Computed values

We ran PET-OMat-S (machine-learned potential) on HgMn3Te4 (P-3m1) and found that its bulk modulus is 14 GPa.
We ran PET-MAD-S 1.6 (machine-learned potential) on Al5PAs4 (R3m) and found that its bulk modulus is 70 GPa.